{"formula": "orthorhombic K3Y(BO3)2", "sg": "Pnnm", "case": "(100) slab", "xc": "DFT-r2SCAN", "γ_surf [J/m²]": 0.69}
{"formula": "monoclinic Fe6Ga2Al", "sg": "C2/m", "case": "(10-2) slab", "xc": "DFT-r2SCAN", "γ_surf [J/m²]": 2.09}
{"formula": "tetragonal Ag6SiO4(SO4)", "sg": "I4_1/amd", "case": "(100) slab", "xc": "DFT-r2SCAN", "γ_surf [J/m²]": 0.54}
{"formula": "Y3Ni4Zn2", "sg": "Amm2", "case": "(140) surface, no spin", "xc": "r2SCAN+rVV10", "γ_surf [J/m²]": 1.58}
{"formula": "chalcopyrite CuGaS2", "sg": "I-42d", "case": "(111) surface", "xc": "r2SCAN+rVV10", "remark": "may be polar", "γ_surf [J/m²]": 0.90}
{"formula": "orthorhombic Sc4BS3", "sg": "Cmmm", "case": "(010) slab", "xc": "DFT-r2SCAN", "γ_surf [J/m²]": 0.91}
{"formula": "orthorhombic CaAg3Ga2", "sg": "Cmmm", "case": "(130) slab", "xc": "DFT-r2SCAN", "γ_surf [J/m²]": 0.91}
{"formula": "monoclinic Sr2Ag3In", "sg": "Cm", "case": "(001) slab", "xc": "DFT-r2SCAN", "γ_surf [J/m²]": 0.58}
{"formula": "orthorhombic BaSbO2Cl", "sg": "Cmcm", "case": "(010) slab", "xc": "DFT-r2SCAN", "γ_surf [J/m²]": 0.38}
{"formula": "BiSb4Te7", "sg": "P-3m1", "case": "(0001) surface", "xc": "r2SCAN+rVV10", "γ_surf [J/m²]": 0.18}
{"formula": "Mn5Co6As", "sg": "Cmmm", "case": "(100) surface", "xc": "DFT-r2SCAN", "γ_surf [J/m²]": 2.23}
{"formula": "rhombohedral Gd2Fe17C3", "sg": "R-3m", "case": "(12-32) slab", "xc": "DFT-r2SCAN", "γ_surf [J/m²]": 2.32}
{"formula": "orthorhombic Au4InSb3", "sg": "Cmmm", "case": "(110) slab", "xc": "r2SCAN+rVV10", "remark": "perhaps lowered by a distortion", "γ_surf [J/m²]": 0.73}
{"formula": "orthorhombic SrRuSi2", "sg": "Cmcm", "case": "(110) slab", "xc": "DFT-r2SCAN", "remark": "perhaps lowered by a distortion", "γ_surf [J/m²]": 1.02}
{"formula": "cubic Tl2PbO4", "sg": "Fd-3m", "case": "(111) slab", "xc": "DFT-r2SCAN", "remark": "may be polar", "γ_surf [J/m²]": 0.54}
{"formula": "monoclinic Ba2Cd2As3", "sg": "C2/m", "case": "(10-1) slab", "xc": "r2SCAN+rVV10", "γ_surf [J/m²]": 0.63}
{"formula": "orthorhombic Ti4BN2", "sg": "Cmcm", "case": "(131) slab", "xc": "DFT-r2SCAN", "γ_surf [J/m²]": 2.41}
{"formula": "orthorhombic Gd2ZrO5", "sg": "Cmcm", "case": "(110) slab", "xc": "DFT-r2SCAN", "γ_surf [J/m²]": 0.80}
{"formula": "orthorhombic HoY7O12", "sg": "I2_12_12_1", "case": "(010) slab", "xc": "DFT-r2SCAN", "γ_surf [J/m²]": 2.39}
{"formula": "monoclinic K3BAs2", "sg": "C2/c", "case": "(11-1) slab", "xc": "DFT-r2SCAN", "γ_surf [J/m²]": 0.23}
{"formula": "hexagonal NaHf3N4", "sg": "P6_3/mmc", "case": "(0001) slab", "xc": "DFT-PBEsol", "γ_surf [J/m²]": 0.94}
{"formula": "tetragonal Li8SrAl4", "sg": "I4/mmm", "case": "(310) slab", "xc": "DFT-r2SCAN", "γ_surf [J/m²]": 0.80}
{"formula": "Ca3Fe3SbSi2O14", "sg": "P321", "case": "(21-31) surface", "xc": "r2SCAN+U+rVV10", "remark": "may be polar", "γ_surf [J/m²]": 1.35}
{"formula": "BeCdPb2As4", "sg": "I-42m", "case": "(213) surface", "xc": "r2SCAN+rVV10", "γ_surf [J/m²]": 0.70}
{"formula": "MnCo2Al4", "sg": "R-3m", "case": "(01-15) surface", "xc": "DFT-r2SCAN", "γ_surf [J/m²]": 2.01}
{"formula": "orthorhombic SrAg4Ge2", "sg": "Cmmm", "case": "(041) slab", "xc": "DFT-r2SCAN", "γ_surf [J/m²]": 0.75}
{"formula": "hexagonal TaZn2", "sg": "P6_3/mmc", "case": "(20-21) slab", "xc": "DFT-r2SCAN", "γ_surf [J/m²]": 2.15}
{"formula": "monoclinic K2NdP5O15", "sg": "Cc", "case": "(10-1) slab", "xc": "DFT-r2SCAN", "γ_surf [J/m²]": 0.75}
{"formula": "Heusler ErCu2In", "case": "(211) slab", "xc": "DFT-PBEsol", "γ_surf [J/m²]": 1.49}
{"formula": "BaSr3Ti4O12", "sg": "I4mm", "case": "(112) surface", "xc": "DFT-r2SCAN", "γ_surf [J/m²]": 1.22}
{"formula": "InSb(P2O7)2", "sg": "Pna21", "case": "(010) surface", "xc": "DFT-r2SCAN", "γ_surf [J/m²]": 0.96}
{"formula": "rhombohedral Li5MgIn2", "sg": "R-3m", "case": "(0001) slab", "xc": "DFT-r2SCAN", "γ_surf [J/m²]": 0.64}